DFT results

MgTi2VO6 [R3] by r2SCAN+U -> formation energy -3.06 eV per atom